Simulation summary

formula & symmetry & case & theory & remark & result \\
\hline
BaNdAlO4 & P2_12_12_1 & - & hybrid DFT (HSE06) & 4f levels left out & calculated Eg 5.86 eV \\
Cs2TlAlF6 & Fm-3m & - & r²SCAN+rVV10 & - & total magnetic moment per atom 0.00 μB/atom \\
Mg23RuW8O48 & P1 & - & r²SCANh & - & calculated Eg 1.82 eV \\
Sc2ZrO4 & Cmcm & (023) surface & DFT (r2SCAN) & - & surface energy per unit area 1.18 J/m² \\
CaLaCo2Al4 & P2_1/m & - & DFT (PBEsol) & - & E_f -0.42 eV per atom \\
RbTaNb2O8 & C2/c & - & r²SCAN+rVV10 & - & modulus of rigidity (G) 40 GPa; Young's modulus 102 GPa \\
Cs2AuTl2In4 & I4/mmm & - & r²SCAN+rVV10 & - & Wulff-shape surface energy Σγ_hkl A_hkl/ΣA_hkl 0.25 J/m²; surface area fraction of the dominant form on the equilibrium crystal shape 55 %; particle flatness (Wulff model) 2.28; equilibrium crystal shape (ECS) elongation 1; E_form (5 nm NP) -0.153 eV per atom \\
Ag3SbSe2S2 & C2 & (20-1) surface & r²SCAN+rVV10 & perhaps lowered by a distortion & surface energy per unit area 0.43 J/m² \\
GaAl3N4 & Cm & - & DFT (r2SCAN) & - & ε∞ (r2SCAN) 4.46 \\
YPd2Cu6Au4(001) surface & Immm & - & DFT (r2SCAN) & - & surface energy per unit area 1.24 J/m² \\
ZnAl3GeN5 & P21 & - & hybrid DFT (HSE06) & - & calculated minimum direct band gap 4.57 eV; calculated E_gap with SO coupling 4.56 eV; calculated density 4.46 g/cm³; energy above the convex hull of competing phases 6 meV atom⁻¹ \\
Sc3Ta2TlB8Bi & P3m1 & - & DFT (r2SCAN) & - & mean atomic volume 12.7 Å3/atom \\